When PdP2Br2 (No. 14) is calculated with r²SCAN, the volumetric mass density is 4.13 g/cm3, the formation energy with respect to competing phases is 4 meV atom⁻¹ and the cohesive energy is 3.17 eV/atom.